Computed values

Formula & Symmetry & System & Theory & Remark & Result \\
\hline
Hf4Si2CP & P-3m1 & - & r2SCAN & - & electronic density of states near the Fermi level (within about 0.2 eV) 0.516 states/eV per atom; isotropic shear modulus μ (Hill approximation) 54.52 GPa; Hill-averaged Young's modulus 146.0 GPa; elastic modulus C11 178.1 GPa; elastic modulus C12 116.2 GPa; elastic modulus C13 147.5 GPa \\
CoSe2 & C2/m & at 6 GPa & PBEsol & - & electronic density of states near the Fermi level (within about 0.2 eV) 0.304 states/eV per atom \\
Ag6CdGe & P4/mmm & - & HSE06 & doubtful: the cells may differ in a second way, such as a distortion that only some of them made, so their differences needn't come from the stated change & electronic density of states near the Fermi level (within about 0.2 eV) 0.317 states/eV per atom \\
NiMo2Si2 & C2/m & - & LDA & - & electronic density of states near the Fermi level (within about 0.2 eV) 0.491 states/eV per atom \\
Zr2RhCu3Al2 & P3m1 & - & r2SCAN & - & electronic density of states near the Fermi level (within about 0.2 eV) 0.540 states/eV per atom \\
Al3P2Sb & Immm & - & PBEsol & - & electronic density of states near the Fermi level (within about 0.2 eV) 0.256 states/eV per atom \\
Co3Ge2Se2 & R-3m & same cell size and shape as Co3Ge2S2 & rSCAN & - & electronic density of states near the Fermi level (within about 0.2 eV) 0.634 states/eV per atom \\
Sr4AgCu3 & Pmm2 & - & vdW-DF-cx & - & electronic density of states near the Fermi level (within about 0.2 eV) 0.541 states/eV per atom \\
FePt2Zn & P4/mmm & +1.2% biaxial strain in the (001) plane & LDA & - & electronic density of states near the Fermi level (within about 0.2 eV) 0.472 states/eV per atom; Fermi-surface average of vF 5.397 10⁵ m/s; spin polarisation of the electronic states near the Fermi level -37.11 %; maximum local spin moment 2.810 μB; mL (most magnetic element) 0.086 μB; E(ε) − E(0) 2.809 meV atom⁻¹ \\
Ti4MoCu3 & P4/mmm & - & SCAN+rVV10 & - & electronic density of states near the Fermi level (within about 0.2 eV) 0.793 states/eV per atom; spin polarisation of the electronic states near the Fermi level 1.48 %; maximum local spin moment 0.730 μB \\
C2CuN2Se2 & C2/m & 0.5 GPa & LDA & doubtful & electronic density of states near the Fermi level (within about 0.2 eV) 0.333 states/eV per atom; maximum local spin moment 0.000 μB \\
IrRh4 & I4/m & - & r2SCAN & - & electronic density of states near the Fermi level (within about 0.2 eV) 1.205 states/eV per atom; isotropic shear modulus μ (Hill approximation) 178.1 GPa; Hill-averaged Young's modulus 446.4 GPa; elastic modulus C11 510.4 GPa; elastic modulus C12 185.1 GPa; elastic modulus C13 210.4 GPa \\
LaAu2ZnSn & P4/nmm & - & r2SCAN & doubtful & electronic density of states near the Fermi level (within about 0.2 eV) 0.271 states/eV per atom \\
Ru5Pt4 & I4/mmm & +3% strain along [110], no Poisson relaxation & r2SCAN & - & electronic density of states near the Fermi level (within about 0.2 eV) 0.890 states/eV per atom; E(ε) − E(0) 18.33 meV atom⁻¹; uniaxial normal stress (compression negative) 13.20 GPa \\
YZnAl & P63/mmc & - & N12-SX & doubtful: the average over energy may be far from the value at the Fermi level itself, and can even change the other way & electronic density of states near the Fermi level (within about 0.2 eV) 0.409 states/eV per atom \\
NiPtAl2 & P4/mmm & - & rSCAN & - & electronic density of states near the Fermi level (within about 0.2 eV) 0.401 states/eV per atom; Fermi-surface average of vF 6.869 10⁵ m/s \\